{"formula": "MgSnSi2O6", "sg": "R3, no. 146", "case": "free-standing 2D crystal, number of layers: 3", "xc": "DFT-LDA", "remark": "doubtful", "EA [eV]": 1.12}
{"formula": "delta-Pd2Al3", "case": "Ge incorporated on the Pd sublattice (Ge_Pd), doped with 3.57% germanium", "xc": "r2SCAN+D3(BJ)-ATM", "density of states within about 0.4 eV of the Fermi energy [states/eV per atom]": 0.202}